orthorhombic strontium hafnium oxide (#62), element: Sr by PBEsol, harmonic -> lowest Γ-point optical phonon frequency (PBEsol, negative if imaginary) 84 1/cm, highest Γ-point phonon frequency without LO-TO splitting (PBEsol) 798 1/cm, lowest cell-doubling zone-boundary phonon frequency from PBEsol (imaginary frequencies given as negative) 60 1/cm, most negative imaginary-mode wavenumber calculated with the PBEsol functional (0 if none) 0 1/cm, maximum phonon frequency (PBEsol) 798 1/cm, average phonon frequency (PBEsol) 293 1/cm
K<sub>2</sub>NaWF<sub>6</sub> (#225) by DFT-HSE06 -> calculated energy band gap 3.03 eV
matlockite-type europium oxide chloride by the free ion's multiplets -> effective paramagnetic moment μ<sub>eff</sub> of the isolated f-electron ion at room temperature 3.1 μB
L12 TiZn<sub>3</sub> by DFT-PBE -> bulk modulus B<sub>0</sub> 100 GPa
Na2S3 (Cmc21) by DFT-HSE06 -> calculated min. direct gap 2.30 eV
Sc<sub>2</sub>Ni<sub>3</sub>Si<sub>4</sub> (#64) by DFT-PBE -> shear modulus μ 70 GPa, elastic modulus 182 GPa
Ba<sub>2</sub>WCu<sub>2</sub>P<sub>4</sub> (#134) by DFT-r2SCAN -> bulk modulus B<sub>0</sub> 63 GPa
EuInBS4 (I-4) by r²SCAN+U, with Eu²⁺ and U = 5 eV -> lowest empty 4f level in r2SCAN+U 10.4 eV, top of the occupied 4f states (r2SCAN+U) 0.0 eV
AuCrSe<sub>2</sub> (#194) by DFT-r2SCAN -> E<sub>f</sub> -0.56 eV per atom
CoPS (P213) by DFT-r2SCAN -> total magnetic moment per atom 0.00 Bohr magnetons per atom
Ca<sub>7</sub>Bi<sub>2</sub>S<sub>10</sub> (#166) by DFT-HSE06 -> calculated min. direct gap 2.09 eV
CdBe<sub>4</sub>Te<sub>5</sub> (#82) by DD-RSH-CAM with spin-orbit coupling -> calculated energy band gap 2.82 eV
ScCo<sub>3</sub>B<sub>2</sub> (#191) by DFT-r2SCAN -> modulus of the electron spin polarization P(E<sub>F</sub>) 5 %, min(E<sub>non</sub>-FM) − E<sub>FM</sub> -7 meV per magnetic atom
RbCuSb<sub>2</sub>Se<sub>4</sub> (#63) by r²SCAN+rVV10 -> mean atomic volume 26.6 A^3/atom
Y<sub>2</sub>Cu<sub>2</sub>Tl (#65) by the RPA on formation and cohesion (on PBEsol's orbitals) -> E<sub>coh</sub> (RPA) 3.71 eV per atom, random-phase-approximation (RPA) formation energy -0.39 eV per atom
ZnHfF<sub>6</sub> (#225) by DFT-r2SCAN -> density ρ 4.59 g/cc, energy above the convex hull of competing phases 14 meV/atom, cohesion energy 5.14 eV per atom
FeInS<sub>3</sub> (#63) by DFT-r2SCAN -> E<sub>f</sub> -0.58 eV per atom
La<sub>3</sub>MgO (#221) by DFT-r2SCAN -> mean atomic volume 26.9 A^3/atom
LiNi<sub>3</sub>O<sub>6</sub> (#12) by r²SCAN+U -> E<sub>f</sub> -1.05 eV per atom
ThXeO<sub>4</sub>F<sub>4</sub> (#216) by DD-r²SCANH with spin-orbit coupling -> calculated energy band gap 7.07 eV
pyrite-type iron diselenide by DD-r²SCANH with spin-orbit coupling -> calculated energy band gap 0.85 eV [lab value: FeSe2 (Pnnm): band gap 0.9 eV]
Ba<sub>8</sub>Mn<sub>13</sub>Pd<sub>3</sub>O<sub>40</sub> (#2) by r²SCAN+U -> mean atomic volume 13.1 A^3/atom
Sc<sub>2</sub>Rh (#140) by the RPA on formation and cohesion (on PBEsol's orbitals) -> random-phase-approximation (RPA) formation energy -0.67 eV per atom, E<sub>coh</sub> (RPA) 4.89 eV per atom
Sb<sub>2</sub>Te<sub>2</sub>S (#164) by r²SCAN+D4 -> E<sub>f</sub> -0.18 eV per atom